Ru(0001) (clean) vs. a-HfO2 (6.7 OH nm⁻²), initial uptake of tetrakis(tert-butoxo)hafnium after the inhibitor butanal (100 Pa; a layer with a one-molecule gap in each cell wherever it stays), 10 Pa precursor partial pressure | transition-state theory on optB88-vdW//r2SCAN+rVV10 (no better than guessing on published processes) (remark: r2SCAN+rVV10 missed its lab check on sticking probabilities; first steps on ideal surfaces, not a film's selectivity; one patch of a glass that a learned potential made; the limits are for a further step that takes 1 s or no time; this approach missed its lab check on selectivity; uptake on HfO2 is rough; uptake on Ru(0001) may be too high) | lower bound on the base-10 logarithm of the uptake rate on Ru(0001) relative to HfO2 at 150 °C -4.3 | upper limit of log10(R_Ru(0001)/R_HfO2) for uptake at 150 °C 0.0